{"formula": "CdZn₅Se₆", "sg": "P3m1, trigonal", "xc": "SOGGA", "remark": "doubtful", "direction-averaged optical dielectric constant": 7.594, "long-wavelength index of refraction (isotropic average)": 2.756}
{"formula": "InAl4P3As2", "sg": "R3m", "case": "at 3 GPa", "xc": "r2SCAN+D3(BJ)", "direction-averaged optical dielectric constant": 7.988, "long-wavelength index of refraction (isotropic average)": 2.826, "extraordinary minus ordinary refractive index": 0.023}
{"formula": "Ca₄TeO₃", "sg": "Pm3̄m, cubic", "xc": "SOGGA", "direction-averaged optical dielectric constant": 5.181, "long-wavelength index of refraction (isotropic average)": 2.276, "extraordinary minus ordinary refractive index": 0.000}
{"formula": "InAlS₂", "sg": "C2/c, monoclinic", "xc": "PBEsol", "remark": "doubtful", "direction-averaged optical dielectric constant": 9.734, "long-wavelength index of refraction (isotropic average)": 3.120}
{"formula": "K₂PdO₃", "sg": "C2/m, monoclinic", "xc": "r2SCAN+D3(BJ)-ATM", "remark": "doubtful", "direction-averaged optical dielectric constant": 5.899, "long-wavelength index of refraction (isotropic average)": 2.429}
{"formula": "SnGeO₄", "sg": "I4₁md, tetragonal", "xc": "r2SCAN+D3(BJ)", "direction-averaged optical dielectric constant": 4.137, "long-wavelength index of refraction (isotropic average)": 2.034}
{"formula": "Sc2InYN4", "sg": "Cmmm", "xc": "LDA", "remark": "doubtful", "direction-averaged optical dielectric constant": 10.51, "long-wavelength index of refraction (isotropic average)": 3.241}
{"formula": "Cs₂LaBiS₄", "sg": "P2/m, monoclinic", "case": "lattice fixed to that of Cs₂LaBiSe₄", "xc": "r2SCAN+D4", "direction-averaged optical dielectric constant": 5.310, "long-wavelength index of refraction (isotropic average)": 2.304}
{"formula": "MgZn5S4Te2", "sg": "Cm", "xc": "PBEsol", "remark": "doubtful", "direction-averaged optical dielectric constant": 6.729, "long-wavelength index of refraction (isotropic average)": 2.594}
{"formula": "BeCd₂ZnS₄", "sg": "R3m, rhombohedral", "xc": "r2SCAN+D3(BJ)", "direction-averaged optical dielectric constant": 5.387, "long-wavelength index of refraction (isotropic average)": 2.321, "extraordinary minus ordinary refractive index": 0.069}
{"formula": "Sr2HgO2Cl2", "sg": "C2/m", "xc": "r2SCAN+D3(BJ)", "direction-averaged optical dielectric constant": 3.321, "long-wavelength index of refraction (isotropic average)": 1.823}
{"formula": "Ge₄S₅O₃", "sg": "P1, triclinic", "xc": "PBEsol", "direction-averaged optical dielectric constant": 5.101, "long-wavelength index of refraction (isotropic average)": 2.259}
{"formula": "KNaLi2Be4Sb4", "sg": "C2/m", "xc": "PBEsol", "remark": "doubtful", "direction-averaged optical dielectric constant": 10.32, "long-wavelength index of refraction (isotropic average)": 3.212}
{"formula": "NaAuI₂", "sg": "P6₃/mmc, hexagonal", "xc": "PBEsol", "direction-averaged optical dielectric constant": 3.501, "long-wavelength index of refraction (isotropic average)": 1.871, "extraordinary minus ordinary refractive index": 0.517}
{"formula": "spinel ZnIn2O4", "sg": "Fd-3m", "xc": "r²SCAN", "direction-averaged optical dielectric constant": 4.219, "long-wavelength index of refraction (isotropic average)": 2.054, "extraordinary minus ordinary refractive index": 0.000}
{"formula": "AlInSi₂O₇", "sg": "C2, monoclinic", "xc": "SG4", "direction-averaged optical dielectric constant": 3.336, "long-wavelength index of refraction (isotropic average)": 1.827}
{"formula": "Ca₂ZnNAs", "sg": "P2₁/m, monoclinic", "xc": "PBEsol", "remark": "doubtful", "direction-averaged optical dielectric constant": 9.123, "Tr(κL)/3 at 300 K [W m-1 K-1]": 3.636, "isotropic average of the lattice thermal conductivity tensor at 300 K in the absence of isotopic disorder [W m-1 K-1]": 3.671, "long-wavelength index of refraction (isotropic average)": 3.021}
{"formula": "Ba₂HfS₄", "sg": "I4/mmm, tetragonal", "case": "(001) in-plane biaxial strain of -0.75%", "xc": "PBEsol", "remark": "doubtful", "direction-averaged optical dielectric constant": 7.439, "long-wavelength index of refraction (isotropic average)": 2.727}
{"formula": "BaCa₃S₄", "sg": "Cmmm, orthorhombic", "xc": "r²SCAN", "direction-averaged optical dielectric constant": 4.588, "long-wavelength index of refraction (isotropic average)": 2.142}
{"formula": "AgAlTe2", "sg": "P-4m2", "xc": "PBEsol", "remark": "doubtful", "direction-averaged optical dielectric constant": 9.350, "Tr(κL)/3 at 300 K [W m-1 K-1]": 3.198, "in-plane (⊥ c) lattice thermal conductivity at 300 K [W m-1 K-1]": 3.475, "lattice thermal conductivity parallel to c (300 K) [W m-1 K-1]": 2.644, "isotropic average of the lattice thermal conductivity tensor at 300 K in the absence of isotopic disorder [W m-1 K-1]": 3.227, "long-wavelength index of refraction (isotropic average)": 3.058}
{"formula": "BCT-ZnO", "xc": "r²SCAN", "remark": "doubtful: two programs disagree under PBEsol", "direction-averaged optical dielectric constant": 4.202, "long-wavelength index of refraction (isotropic average)": 2.050, "expt.": "ZnO (P63mc): electronic permittivity = 3.7; ZnO (zincite, P63mc): refractive index = 2"}
{"formula": "SrAg₂Te₂", "sg": "P3̄m1, trigonal", "xc": "PBEsol", "remark": "doubtful", "direction-averaged optical dielectric constant": 9.878, "long-wavelength index of refraction (isotropic average)": 3.143}
{"formula": "Cd₅MgS₄Te₂", "sg": "Pmm2, orthorhombic", "xc": "PBEsol", "remark": "doubtful", "direction-averaged optical dielectric constant": 6.888, "long-wavelength index of refraction (isotropic average)": 2.624}
{"formula": "SeO₂", "sg": "P4₁2₁2, tetragonal", "xc": "r²SCAN", "direction-averaged optical dielectric constant": 4.564, "long-wavelength index of refraction (isotropic average)": 2.136, "extraordinary minus ordinary refractive index": 0.113, "expt.": "SeO2 (P42/mbc): refractive index = 1.76 (at 589 nm), size of the birefringence = 0.03 (at 589 nm)"}